First-principles data

exit-channel complex of the gas-phase InCl₃ + AlH₃ → InHCl₂ + AlH₂Cl ligand exchange, spin singlet | ωB97M-V//ωB97X-D3(BJ) (remark: not checked against measurements) | enthalpy at 298 K relative to the separated reactants: -204.4 kJ/mol